Computed values

## O3-LiMoO2, (11-20)-oriented surface, 8.3 Å thin film
DFT-PBEsol results
mean nearest-neighbor separation: 2.002 angstrom
film thickness (nucleus to nucleus): 7.100 angstrom
separation of the closest pair of atoms: 1.941 angstrom

## Ir2ZnB2 (I4/mmm), (101)-oriented surface, 5.8 Å thin film
DFT-PBE results
mean nearest-neighbor separation: 2.170 angstrom
film thickness (nucleus to nucleus): 5.139 angstrom
separation of the closest pair of atoms: 2.037 angstrom

## Bi2O2Te (bismuth oxytelluride) (I4/mmm), (101)-oriented surface, 11.3 Å thin film
DFT-PBEsol results
mean nearest-neighbor separation: 2.412 angstrom
film thickness (nucleus to nucleus): 9.706 angstrom
separation of the closest pair of atoms: 2.170 angstrom

## SnGeO4 (P2/c), (001)-oriented surface, 5.1 Å thin film
DFT-PBE results
mean nearest-neighbor separation: 1.819 angstrom
film thickness (nucleus to nucleus): 4.730 angstrom
separation of the closest pair of atoms: 1.749 angstrom

## MgCdTe2 (R3m), (11-20) surface, 6.9 Å film
DFT-r2SCAN results
mean nearest-neighbor separation: 2.761 angstrom
film thickness (nucleus to nucleus): 5.015 angstrom
separation of the closest pair of atoms: 2.730 angstrom

## zinc-blende boron monophosphide, (110)-oriented surface, 9.5 Å thin film
DFT (LDA) results
mean nearest-neighbor separation: 1.909 angstrom
film thickness (nucleus to nucleus): 8.191 angstrom
separation of the closest pair of atoms: 1.872 angstrom

## TiSiO4 (Cmmm), (010) surface, 9.6 Å film
DFT-PBE results
mean nearest-neighbor separation: 1.836 angstrom
film thickness (nucleus to nucleus): 8.711 angstrom
separation of the closest pair of atoms: 1.721 angstrom

## CdAs2O6 (cadmium metaarsenate) (P-31m), (11-20)-oriented surface, 9.8 Å thin film
DFT-PBEsol results
mean nearest-neighbor separation: 1.847 angstrom
film thickness (nucleus to nucleus): 9.319 angstrom
separation of the closest pair of atoms: 1.688 angstrom

## vacancy-ordered double perovskite rubidium hexachlorotellurate(IV) (Fm-3m), (111)-oriented surface, 12.2 Å thin film
DFT-r2SCAN results
mean nearest-neighbor separation: 2.762 angstrom
film thickness (nucleus to nucleus): 8.877 angstrom
separation of the closest pair of atoms: 2.535 angstrom

## Cr (chromium metal) (Im-3m), (111)-oriented surface, 5.7 Å thin film
DFT-r2SCAN results
remark: doubtful
mean nearest-neighbor separation: 2.326 angstrom
film thickness (nucleus to nucleus): 4.512 angstrom
separation of the closest pair of atoms: 2.256 angstrom

## InGaSeTe (R3m), two-dimensional structure, 2 monolayers
r2SCAN+D3(BJ) results
mean nearest-neighbor separation: 2.634 angstrom
thickness excluding van der Waals radii: 13.64 angstrom
average layer-to-layer distance: 8.499 angstrom

## TlIn (R-3m), (11-20)-oriented surface, 7.0 Å thin film
DFT-PBE results
mean nearest-neighbor separation: 3.236 angstrom
film thickness (nucleus to nucleus): 5.623 angstrom
separation of the closest pair of atoms: 3.130 angstrom

## FeCoMnNi (P4mm), (110)-oriented surface, 8.2 Å thin film
DFT-PBE results
mean nearest-neighbor separation: 2.414 angstrom
film thickness (nucleus to nucleus): 6.311 angstrom
separation of the closest pair of atoms: 2.322 angstrom

## MgPb (Pmma), (100)-oriented surface, 16.0 Å thin film
DFT-PBEsol results
remark: doubtful: the cells may differ in a second way, such as a distortion that only some of them made, so their differences needn't come from the stated change
mean nearest-neighbor separation: 3.188 angstrom
film thickness (nucleus to nucleus): 13.32 angstrom
separation of the closest pair of atoms: 3.186 angstrom

## LiHg3 (P63/mmc), (0001)-oriented surface, 4.8 Å thin film
DFT-r2SCAN results
remark: doubtful
mean nearest-neighbor separation: 3.088 angstrom
separation of the closest pair of atoms: 3.088 angstrom

## fluorite-type PtGa2 (Fm-3m), (110) surface, 10.5 Å film
DFT-PBEsol results
mean nearest-neighbor separation: 2.543 angstrom
film thickness (nucleus to nucleus): 8.294 angstrom
separation of the closest pair of atoms: 2.531 angstrom

## LiCuO2 (C2/m), (100)-oriented surface, 10.0 Å thin film
DFT-PBEsol results
mean nearest-neighbor separation: 1.889 angstrom
film thickness (nucleus to nucleus): 8.110 angstrom
separation of the closest pair of atoms: 1.831 angstrom

## Fe2As (diiron arsenide) (P4/nmm), (001)-oriented surface, 17.3 Å thin film
DFT-PBEsol results
mean nearest-neighbor separation: 2.377 angstrom
film thickness (nucleus to nucleus): 14.94 angstrom
separation of the closest pair of atoms: 2.330 angstrom

## corundum-type In2O3 (R-3c), (0001) surface, 9.7 Å film
DFT-PBEsol results
mean nearest-neighbor separation: 2.078 angstrom
film thickness (nucleus to nucleus): 7.359 angstrom
separation of the closest pair of atoms: 1.989 angstrom

## NbReGe4 (C2/m), (100)-oriented surface, 12.4 Å thin film
DFT-PBEsol results
mean nearest-neighbor separation: 2.635 angstrom
film thickness (nucleus to nucleus): 11.33 angstrom
separation of the closest pair of atoms: 2.577 angstrom

## Al2Ge2O7 (C2/c), (001)-oriented surface, 13.7 Å thin film
DFT-PBEsol results
mean nearest-neighbor separation: 1.749 angstrom
film thickness (nucleus to nucleus): 12.12 angstrom
separation of the closest pair of atoms: 1.710 angstrom

## CoNiSi2 (Pmm2), (110)-oriented surface, 8.6 Å thin film
DFT-PBEsol results
mean nearest-neighbor separation: 2.287 angstrom
film thickness (nucleus to nucleus): 6.634 angstrom
separation of the closest pair of atoms: 2.224 angstrom

## InGaSTe (Pmn21), (100)-oriented surface, 8.2 Å thin film
DFT-PBEsol results
mean nearest-neighbor separation: 2.580 angstrom
film thickness (nucleus to nucleus): 7.545 angstrom
separation of the closest pair of atoms: 2.492 angstrom

## alpha-gallia (R-3c), (0001)-oriented surface, 4.5 Å thin film
DFT-PBE results
mean nearest-neighbor separation: 1.845 angstrom
film thickness (nucleus to nucleus): 2.822 angstrom
separation of the closest pair of atoms: 1.806 angstrom

## NbSiC2 (R3m), (11-20)-oriented surface, 9.6 Å thin film
DFT-PBE results
mean nearest-neighbor separation: 1.916 angstrom
film thickness (nucleus to nucleus): 8.171 angstrom
separation of the closest pair of atoms: 1.816 angstrom

## Ta2WRu (P4/mmm), (110) surface, 4.5 Å film
DFT-PBEsol results
mean nearest-neighbor separation: 2.576 angstrom
film thickness (nucleus to nucleus): 2.153 angstrom
separation of the closest pair of atoms: 2.560 angstrom

## Cd5HgS6 (Cm), (010)-oriented surface, 12.6 Å thin film
DFT-r2SCAN results
mean nearest-neighbor separation: 2.502 angstrom
film thickness (nucleus to nucleus): 10.87 angstrom
separation of the closest pair of atoms: 2.467 angstrom

## Pd (Fm-3m), (001) surface, 3.9 Å film
DFT-PBE results
mean nearest-neighbor separation: 2.746 angstrom
film thickness (nucleus to nucleus): 1.910 angstrom
separation of the closest pair of atoms: 2.746 angstrom

## β-gallium(II) selenide (P63/mmc), two-dimensional structure, 4 monolayers
PBE+D3(BJ) results
mean nearest-neighbor separation: 2.467 angstrom
thickness excluding van der Waals radii: 28.76 angstrom
average layer-to-layer distance: 7.978 angstrom

## HfZrSi2 (P21/c), (001)-oriented surface, 12.2 Å thin film
DFT-PBEsol results
mean nearest-neighbor separation: 2.544 angstrom
film thickness (nucleus to nucleus): 11.03 angstrom
separation of the closest pair of atoms: 2.404 angstrom

## MgC2 (I4/mmm), (001) surface, 16.9 Å film
DFT-r2SCAN results
mean nearest-neighbor separation: 1.565 angstrom
film thickness (nucleus to nucleus): 15.33 angstrom
separation of the closest pair of atoms: 1.252 angstrom

## In3GaTe4 (Pm), two-dimensional structure, 3 monolayers
r2SCAN+D3(BJ) results
mean nearest-neighbor separation: 2.727 angstrom
thickness excluding van der Waals radii: 23.13 angstrom
average layer-to-layer distance: 8.804 angstrom